First-principles data

Formula & Symmetry & Functional & Energy of formation [eV per atom] \\
\hline
Na2Ca3Cl8 & C2/m & r²SCAN+rVV10 & -2.57 \\
Cs$_2$RbSbBr$_6$ & #14 & r²SCAN+rVV10 & -1.51 \\
Nb$_{12}$Bi$_3$Sb & #47 & r2SCAN meta-GGA & -0.12 \\
Mo3Cr13 & Amm2 & r2SCAN meta-GGA & 0.09 \\
CoAu$_3$Zn$_4$ & #123 & r2SCAN meta-GGA & -0.15 \\
Mg$_6$Pd$_2$Ga & #71 & r2SCAN meta-GGA & -0.38 \\
Sc$_3$Mg$_3$Zn$_2$ & #160 & r2SCAN meta-GGA & -0.16 \\
Fe$_2$Sn$_3$ & #116 & r2SCAN meta-GGA & 0.27 \\
Th$_2$H$_2$TeS$_2$ & #166 & r²SCAN+rVV10 & -1.54 \\
Cs$_3$Pu$_2$Cl$_8$ & #2 & r²SCAN+rVV10 & -2.40 \\
Cs$_2$GaTiI$_6$ & #71 & r²SCAN+U+rVV10 & -1.16 \\
Sc4AuS2 & Cmcm & r2SCAN meta-GGA & -1.51 \\
LaMg$_4$Sc & Cm & r2SCAN meta-GGA & -0.01 \\
ZrTiTa$_2$ & #216 & r2SCAN meta-GGA & 0.11 \\
KBr$_2$Cl & #8 & r²SCAN+rVV10 & -1.11 \\
orthorhombic Nd$_2$NiO$_4$ & #64 & r²SCAN+U & -2.97 \\